Task: estimate the PBEsol result for CdZnS2 [P-4m2] (-1.2% biaxial strain in the (001) plane).
Answer: average volume per atom 22 Å³/atom